Calculated properties

crystal & space group & case & method & remark & result \\
\hline
GaN₄ScY₂ & #111 & - & PET-OMat-S (machine-learned potential) & - & lowest q = 0 optical phonon frequency ν_opt (minus sign if imaginary) 132.0 cm⁻¹ \\
MoTe₄W & - & 2D form & optB88-vdW & - & lowest q = 0 optical phonon frequency ν_opt (minus sign if imaginary) 72.22 cm⁻¹ \\
Au3Cd3AlAs & Pmm2 & - & SevenNet-0 (machine-learned potential) & - & lowest q = 0 optical phonon frequency ν_opt (minus sign if imaginary) -29.87 cm⁻¹ \\
TaNbSi2 & R-3m & - & PET-OMAD-S (machine-learned potential) & - & lowest q = 0 optical phonon frequency ν_opt (minus sign if imaginary) 92.22 cm⁻¹ \\
Fe2CoPdNi4 & Pmmm & - & EAM (force field) & - & lowest q = 0 optical phonon frequency ν_opt (minus sign if imaginary) 123.3 cm⁻¹ \\
As₄BaFe₄Rb & #65 & - & SevenNet-l3i5 (machine-learned potential) & - & lowest q = 0 optical phonon frequency ν_opt (minus sign if imaginary) 72.74 cm⁻¹ \\
bismuth telluride & #166 & +0.8% biaxial strain in the (0001) plane & PBE+D3(BJ) & - & lowest q = 0 optical phonon frequency ν_opt (minus sign if imaginary) 42.04 cm⁻¹ \\
Na3CuBr4 & P-43m & - & DFT-PBE & - & lowest q = 0 optical phonon frequency ν_opt (minus sign if imaginary) 37.55 cm⁻¹; average high-frequency dielectric constant 2.812 \\
wurtzite copper(I) iodide & #186 & -0.8% uniaxial strain along [0001] & DFT-PBE & - & lowest q = 0 optical phonon frequency ν_opt (minus sign if imaginary) 40.45 cm⁻¹ \\
Cd₂HgTe₃ & #119 & - & PET-OMAD-S (machine-learned potential) & - & lowest q = 0 optical phonon frequency ν_opt (minus sign if imaginary) 21.34 cm⁻¹ \\
GeSSe & - & 2D form & DFT (LDA) & - & lowest q = 0 optical phonon frequency ν_opt (minus sign if imaginary) 97.06 cm⁻¹ \\
orthorhombic arsenic & - & at 0.5 GPa & DFT (LDA) & - & lowest q = 0 optical phonon frequency ν_opt (minus sign if imaginary) 16.52 cm⁻¹ \\
c-zirconia & - & - & DFT-PBE & - & lowest q = 0 optical phonon frequency ν_opt (minus sign if imaginary) 221.5 cm⁻¹ \\
L10 FeNi & #123 & - & DFT-PBE & - & lowest q = 0 optical phonon frequency ν_opt (minus sign if imaginary) 203.6 cm⁻¹ \\
Al₂NP & #156 & -2.25% biaxial strain in the (10-10) plane, other dimensions held & DFT-PBE & - & lowest q = 0 optical phonon frequency ν_opt (minus sign if imaginary) 140.6 cm⁻¹ \\
silica & #74 & +0.8% biaxial strain in the (100) plane & CHGNet 0.3.0 (machine-learned potential) & - & lowest q = 0 optical phonon frequency ν_opt (minus sign if imaginary) 43.13 cm⁻¹ \\
SbScSe2Te & - & sheet & PET-OMat-S+D3(BJ) (machine-learned potential) & - & lowest q = 0 optical phonon frequency ν_opt (minus sign if imaginary) 51.38 cm⁻¹ \\
Al₂O₅Sn & #62 & - & SevenNet-l3i5 (machine-learned potential) & - & lowest q = 0 optical phonon frequency ν_opt (minus sign if imaginary) -78.42 cm⁻¹ \\
Ta3Mo3N4 & P4mm & +1% uniaxial strain along [110] & SevenNet-0 (machine-learned potential) & - & lowest q = 0 optical phonon frequency ν_opt (minus sign if imaginary) 24.59 cm⁻¹ \\
Al₂GaInO₆ & #8 & - & SevenNet-0 (machine-learned potential) & - & lowest q = 0 optical phonon frequency ν_opt (minus sign if imaginary) 71.01 cm⁻¹ \\
CoLa₂NiS₆ & #148 & - & MACE-MPA-0 (machine-learned potential) & - & lowest q = 0 optical phonon frequency ν_opt (minus sign if imaginary) 81.34 cm⁻¹ \\
1T-TiSe2 & P-3m1 & - & rev-vdW-DF2 & - & lowest q = 0 optical phonon frequency ν_opt (minus sign if imaginary) 138.4 cm⁻¹ \\
tantalum phosphide & #187 & - & DFT-PBE & - & lowest q = 0 optical phonon frequency ν_opt (minus sign if imaginary) 330.3 cm⁻¹ \\
cubic strontium titanate & - & on the lattice of BaTiO3 & DFT-PBE & - & lowest q = 0 optical phonon frequency ν_opt (minus sign if imaginary) -266.2 cm⁻¹ \\
NaNbS₂ & #194 & -2.25% biaxial strain in the (0001) plane, other dimensions held & DFT-PBE & - & lowest q = 0 optical phonon frequency ν_opt (minus sign if imaginary) 55.94 cm⁻¹ \\
O₂PbSr & #123 & - & DFT-PBEsol & doubtful & lowest q = 0 optical phonon frequency ν_opt (minus sign if imaginary) -140.8 cm⁻¹ \\
AlInNb₆ & #200 & - & PET-OMat-S (machine-learned potential) & - & lowest q = 0 optical phonon frequency ν_opt (minus sign if imaginary) 52.85 cm⁻¹ \\
GeSi₃ & #44 & +1.5% biaxial strain in the (010) plane & DFT (r2SCAN) & - & lowest q = 0 optical phonon frequency ν_opt (minus sign if imaginary) 90.34 cm⁻¹ \\
C₄HfSi₃ & #156 & - & GFN1-xTB (tight binding) & - & lowest q = 0 optical phonon frequency ν_opt (minus sign if imaginary) 64.16 cm⁻¹ \\
YInN2 & P4/mmm & - & DFT-PBEsol & - & lowest q = 0 optical phonon frequency ν_opt (minus sign if imaginary) 116.4 cm⁻¹ \\
ZrWSi4 & F222 & - & PET-OMat-S (machine-learned potential) & - & lowest q = 0 optical phonon frequency ν_opt (minus sign if imaginary) 148.7 cm⁻¹ \\
PtRuSr & #74 & - & SevenNet-0 (machine-learned potential) & - & lowest q = 0 optical phonon frequency ν_opt (minus sign if imaginary) -162.3 cm⁻¹ \\